Compound	Method	Remark	Result
CH3C(O)2CHC(CH3)O adsorbed on Ir(211)	r2SCAN+rVV10//rev-vdW-DF2	the same calculation in rev-vdW-DF2 missed its lab check	formation energy w.r.t. CH4(g) + H2O(g) + H2(g) 4.53 eV
Ni(CH3N(CH3)CH2C(CH3)O) adsorbed on Ni(111)	optB88-vdW//rev-vdW-DF2	the same calculation in rev-vdW-DF2 missed its lab check	formation energy (reference states: Ni(s), CH4(g), H2O(g), NH3(g), H2(g)) 4.37 eV